Simulation summary

1. delafossite ScCuO2 [R-3m], Rh substituting for Sc, 1 in 7: r2SCAN meta-GGA ΔE_sub 7.36 eV